| Crystal | Case | Theory | Remark | Mean size of the quadrupole coupling C_Q of ⁶⁷Zn (highest of 7 quenched samples) [MHz] | Scatter (1σ) of the mean size of the quadrupole coupling C_Q of ⁶⁷Zn (over 7 quenched samples) [MHz] | Mean size of the quadrupole coupling C_Q of ⁷¹Ga (mean over 7 quenched samples) [MHz] | Mean size of the quadrupole coupling C_Q of ⁷¹Ga (lowest of 7 quenched samples) [MHz] | Mean size of the quadrupole coupling C_Q of ⁷¹Ga (highest of 7 quenched samples) [MHz] | Scatter (1σ) of the mean size of the quadrupole coupling C_Q of ⁷¹Ga (over 7 quenched samples) [MHz] |
|---|---|---|---|---|---|---|---|---|---|
| amorphous InGaZnO<sub>4</sub> cooled from the melt at 3 K/ps | defect-free | r²SCAN with semicore states | such values missed their lab check; a learned potential made the glass | 25.0 | 1.2 | 17.3 | 15.9 | 19.1 | 1.1 |